CaMg5Se6 (space group Cm) was studied in r2SCAN, where its conduction-band effective mass equals 0.23 m_e. Within PBEsol+D3(BJ), B2Ca2MgO6 (space group C2/m) (remark: doubtful: it includes the strain energy of another functional's geometry) is found to have a ΔE_f of -3.0 eV/atom. Al3InP4 (space group Amm2) (under 6 GPa) was studied in r2SCAN, where its calculated lowest direct bandgap equals 1.678 eV. Hg3Mg2S5 (space group R-3m) was studied in PET-OMat-S (machine-learned potential) (remark: without LO-TO splitting), where its highest optical phonon frequency at Γ equals 317 1/cm. WGe5C6 (space group C222) was studied in PET-OMAD-S (machine-learned potential), where its min. optical phonon freq. at Γ (imag. as negative) equals 137.4 1/cm. MnCo2Al (space group Fm-3m) (+1.2% biaxial strain in the (111) plane) was studied in CHGNet 0.3.0 (machine-learned potential) (remark: without LO-TO splitting), where its highest optical phonon frequency at Γ equals 320 1/cm. ε-Bi2O3 (biaxially strained by +3% in the (100) plane, cell otherwise fixed) was studied in r²SCAN+D3(BJ), where its calculated lowest direct bandgap equals 2.782 eV. In the lab, unstrained Bi2O3 (β, tetragonal, P-421c) shows a band gap of 2.58 eV. NaSrLaBr6 (space group P3) was studied in PBEsol, where its bulk modulus K equals 34 GPa. GaLaOS2 (space group Pbcm) was studied in r2SCAN, where its unit-cell parameter a equals 5.790 angstrom, its b lattice parameter equals 11.51 angstrom, its c equals 5.573 angstrom, its density ρ equals 5.163 g/cm3, its average nearest-neighbor distance equals 2.154 angstrom and its mean shortest distance from S to any other atom equals 2.232 angstrom. Within r2SCAN, InPtRh2 (space group P4/mmm) is found to have a density ρ of 13.86 g/cm3, an average nearest-neighbor distance of 2.772 angstrom, a unit-cell parameter a of 4.026 angstrom, a c of 3.813 angstrom and a mean bond length between the In site and its 12 nearest neighbours of 2.797 angstrom. Within HSE06, K2Li2O4Pt (space group C2/m) (ε_[001] = +1%, uniaxial) is found to have a unit-cell parameter a of 11.79 angstrom, a b lattice parameter of 3.230 angstrom, a c of 6.068 angstrom, a density ρ of 5.354 g/cm3, an average nearest-neighbor distance of 2.071 angstrom and a smallest first-neighbour distance of oxygen of 1.836 angstrom. In3NbS4 (space group I-43m) was studied in r2SCAN (remark: doubtful), where its conduction-band effective mass equals 1.19 m_e. L1₂-ordered AgPd3 was studied in PBEsol, where its average volume per atom equals 15 A^3/atom. CaSSrTe (space group R3m) was studied in HSE06 (remark: doubtful: it includes the strain energy of another functional's geometry), where its ΔE_f equals -2.0 eV/atom. Within mBEEF, Cu5Si (space group P-62m) (ε_[11-20] = -3%, uniaxial) is found to have an average volume per atom of 11 A^3/atom. TeZn (space group P6_422) (ε_[0001] = +1.5%, uniaxial) was studied in HSE06, where its calculated lowest direct bandgap equals 1.392 eV, its E(ε) − E(0) equals 1.295 meV atom⁻¹ and its σ_uniaxial (tensile > 0) equals 1.065 GPa. As measured, unstrained TeZn (F-43m) has a band gap of 2.26 eV (298 K). CaSe2Zn (space group R-3m) was studied in r2SCAN, where its conduction-band effective mass equals 0.35 m_e. Within PET-OMAD-S (machine-learned potential), MoCo2Al3 (space group P4/mmm) (remark: without LO-TO splitting) is found to have a highest optical phonon frequency at Γ of 402 1/cm. GaGe5 (space group P-6m2) was studied in r2SCAN, where its (ρλ)_c equals 6.388 10⁻¹⁶ Ω m². SOCl2 (space group P21/m) was studied in r²SCAN+D3(BJ), where its min. optical phonon freq. at Γ (imag. as negative) equals 39.81 1/cm. Within LDA (VWN), CrV7 (space group P-4m2) is found to have a N(E) within ~0.4 eV of E_F of 1.353 states/eV per atom. Cd3BeSeTe3 (space group Pmm2) was studied in PET-OMAD-S (machine-learned potential) (remark: without LO-TO splitting), where its highest optical phonon frequency at Γ equals 443 1/cm. Within BEEF-vdW, Fe2I6Sn (space group C2/m) is found to have a maximum local spin moment of 3.386 μB. Within BEEF-vdW, CaAuSb (space group P63mc) is found to have a min. optical phonon freq. at Γ (imag. as negative) of 41.04 1/cm.